First-principles data

formula; symmetry; case; method; remark; result
GaAu; -; (10-10) film, about 10 Å thick, with In for the outermost Ga; PBEsol; -; density of states N(E) averaged over approximately EF ± 0.2 eV 0.407 states/eV per atom
monoclinic silicon(IV) oxide (SiO2); C2/m; As replacing Si (site 1 of 3), 1 in 12; PBEsol; -; "M_tot per cell 1 μ_B; largest local magnetic moment (spin contribution) 0.219 μ_B"
CsKO; C2/m; (001) surface, 6.8 Å film; HISS+SOC; -; electron affinity 0.92 eV
monoclinic Zn4Mg8Sr; C2/m; neutral vacant Zn site, 26-atom cell; HSE06; -; density of states N(E) averaged over approximately EF ± 0.4 eV 0.345 states/eV per atom
orthorhombic Pd6Sc3In2Y; Immm; -; r2SCAN+D3(BJ)-ATM; -; density of states N(E) averaged over approximately EF ± 0.4 eV 0.526 states/eV per atom
monoclinic Sn7Ge9; Cm; neutral vacant Ge site (site 3 of 9), 48-atom cell, Sn-rich; MACE-MPA-0 (machine-learned potential); doubtful: a label or description may not fit the structure that was computed; formation energy E_f 0.09 eV
2H-stannic sulfide; P-3m1; neutral S-on-Sn antisite, 27-atom cell, Sn-rich; r2SCAN+D3(BJ); -; formation energy E_f 4.23 eV
fluorite-type In2Au; -; Sr replacing In, 1 in 16; r2SCAN; -; "lattice parameter a 6.641 Å; average of the 4 shortest interatomic distances from the doping site 2.990 Å; ΔV_atom/V_atom 3.100 %"
BaH4O2Br2; C2/c; (001) surface, 11.4 Å film; HSE12s; -; ionisation energy 7.32 eV
tetragonal AgScTe2(001) surface; P-421m; 4.6 Å film; r2SCAN; -; ionisation energy 5.89 eV
rhombohedral NiGeO3(0001) surface; R-3; 18.2 Å film; N12; -; electron affinity 4.49 eV
orthorhombic Te2SeO7; Pmn21; sheet, 1 layer; HSE06+D3(BJ); doubtful: it includes the strain energy of another functional's geometry; formation energy -0.73 eV atom⁻¹